Q: What does r2SCAN+rVV10 give for InRb2Sb2Sr (space group Ibam, no. 72)?
A: The plasma frequency is 1.89 eV, the rms Fermi velocity is 4.45 ×10⁵ m/s, the resistivity times mean free path is 62.9 ×10⁻¹⁶ Ω m², the lowest plasma frequency is 0.74 eV, the highest plasma frequency is 2.73 eV and the resistivity times mean free path along best axis is 31.5 ×10⁻¹⁶ Ω m².

Task: estimate the r²SCAN result for InRh2Te3 (space group P-3m1, no. 164).
Answer: plasma frequency 2.93 eV, rms Fermi velocity 3.47 ×10⁵ m/s, resistivity times mean free path 21.6 ×10⁻¹⁶ Ω m², lowest plasma frequency 2.29 eV, highest plasma frequency 3.21 eV and resistivity times mean free path along best axis 18.6 ×10⁻¹⁶ Ω m²

Task: estimate the r²SCAN result for GeV7 (space group Pm-3, no. 200).
Answer: plasma frequency 2.71 eV, rms Fermi velocity 1.99 ×10⁵ m/s and resistivity times mean free path 14.1 ×10⁻¹⁶ Ω m²

Task: estimate the r²SCAN result for In7Pt4Sr3 (space group C2/m, no. 12).
Answer: plasma frequency 3.56 eV, rms Fermi velocity 5.50 ×10⁵ m/s, resistivity times mean free path 22.7 ×10⁻¹⁶ Ω m², lowest plasma frequency 2.81 eV, highest plasma frequency 4.66 eV and resistivity times mean free path along best axis 13.7 ×10⁻¹⁶ Ω m²

Q: What does r²SCAN give for Al3C3Cr4Sc2 (space group C2/c, no. 15)?
A: The plasma frequency is 1.42 eV, the rms Fermi velocity is 1.84 ×10⁵ m/s, the resistivity times mean free path is 49.8 ×10⁻¹⁶ Ω m², the lowest plasma frequency is 1.21 eV, the highest plasma frequency is 1.54 eV and the resistivity times mean free path along best axis is 42.8 ×10⁻¹⁶ Ω m².

Q: What does r2SCAN+U give for AcCrO6Os (space group P312, no. 149)?
A: The plasma frequency is 0.23 eV, the rms Fermi velocity is 0.79 ×10⁵ m/s, the resistivity times mean free path is 802 ×10⁻¹⁶ Ω m², the lowest plasma frequency is 0.21 eV, the highest plasma frequency is 0.26 eV and the resistivity times mean free path along best axis is 626 ×10⁻¹⁶ Ω m².

Task: estimate the r²SCAN result for LaMg4Ru (space group Pmma, no. 51).
Answer: plasma frequency 3.41 eV, rms Fermi velocity 4.15 ×10⁵ m/s, resistivity times mean free path 18.8 ×10⁻¹⁶ Ω m², lowest plasma frequency 2.79 eV, highest plasma frequency 3.92 eV and resistivity times mean free path along best axis 14.7 ×10⁻¹⁶ Ω m²

Task: estimate the r²SCAN result for Ga4IrPd2Sr (space group R-3m, no. 166).
Answer: plasma frequency 4.60 eV, rms Fermi velocity 5.60 ×10⁵ m/s, resistivity times mean free path 14.9 ×10⁻¹⁶ Ω m², lowest plasma frequency 2.71 eV, highest plasma frequency 5.30 eV and resistivity times mean free path along best axis 12.0 ×10⁻¹⁶ Ω m²

Q: What does r²SCAN give for Mn2Ni15Y2 (space group R-3m, no. 166)?
A: The plasma frequency is 3.02 eV, the rms Fermi velocity is 2.33 ×10⁵ m/s, the resistivity times mean free path is 17.2 ×10⁻¹⁶ Ω m², the lowest plasma frequency is 2.90 eV, the highest plasma frequency is 3.24 eV and the resistivity times mean free path along best axis is 14.1 ×10⁻¹⁶ Ω m².

Task: estimate the r²SCAN result for YbCN3H3 (space group P6_3/m, no. 176).
Answer: plasma frequency 0.83 eV, rms Fermi velocity 1.19 ×10⁵ m/s, resistivity times mean free path 152 ×10⁻¹⁶ Ω m², lowest plasma frequency 0.83 eV, highest plasma frequency 0.85 eV and resistivity times mean free path along best axis 119 ×10⁻¹⁶ Ω m²

Q: What does r²SCAN give for Pt2Sr3Zn3 (space group Cmcm, no. 63)?
A: The plasma frequency is 3.06 eV, the rms Fermi velocity is 4.23 ×10⁵ m/s, the resistivity times mean free path is 24.1 ×10⁻¹⁶ Ω m², the lowest plasma frequency is 2.32 eV, the highest plasma frequency is 3.57 eV and the resistivity times mean free path along best axis is 19.0 ×10⁻¹⁶ Ω m².

Task: estimate the r²SCAN result for Mn2Co2Al7 (space group C2/m).
Answer: plasma frequency 1.77 eV, rms Fermi velocity 2.64 ×10⁵ m/s, resistivity times mean free path 43.9 ×10⁻¹⁶ Ω m², lowest plasma frequency 1.59 eV, highest plasma frequency 1.91 eV and resistivity times mean free path along best axis 36.4 ×10⁻¹⁶ Ω m²

Task: estimate the r²SCAN result for Au2LaSi4Y2Zn2 (space group Immm, no. 71).
Answer: plasma frequency 3.83 eV, rms Fermi velocity 5.99 ×10⁵ m/s, resistivity times mean free path 20.8 ×10⁻¹⁶ Ω m², lowest plasma frequency 3.69 eV, highest plasma frequency 4.02 eV and resistivity times mean free path along best axis 18.8 ×10⁻¹⁶ Ω m²

Q: What does r²SCAN give for HfRuGa (space group P-62m)?
A: The plasma frequency is 2.31 eV, the rms Fermi velocity is 3.49 ×10⁵ m/s, the resistivity times mean free path is 36.1 ×10⁻¹⁶ Ω m², the lowest plasma frequency is 1.60 eV, the highest plasma frequency is 3.29 eV and the resistivity times mean free path along best axis is 22.4 ×10⁻¹⁶ Ω m².

Task: estimate the r²SCAN result for Ag4Ga8La (space group I4/mmm, no. 139).
Answer: plasma frequency 4.62 eV, rms Fermi velocity 7.24 ×10⁵ m/s, resistivity times mean free path 18.1 ×10⁻¹⁶ Ω m², lowest plasma frequency 4.18 eV, highest plasma frequency 5.40 eV and resistivity times mean free path along best axis 13.5 ×10⁻¹⁶ Ω m²

Q: What does r²SCAN give for Ca2MgCu (space group Cmcm)?
A: The plasma frequency is 4.18 eV, the rms Fermi velocity is 5.04 ×10⁵ m/s, the resistivity times mean free path is 16.0 ×10⁻¹⁶ Ω m², the lowest plasma frequency is 4.10 eV, the highest plasma frequency is 4.33 eV and the resistivity times mean free path along best axis is 14.6 ×10⁻¹⁶ Ω m².